Simulation summary

orthorhombic Ag5CuSn2 (Pmm2) / PET-OMat-S (machine-learned potential) (remark: without LO-TO splitting) / highest optical phonon frequency at Γ: 147 1/cm
monoclinic Ga4PAs2Sb (Pm) / PBE (remark: without LO-TO splitting) / highest optical phonon frequency at Γ: 324 1/cm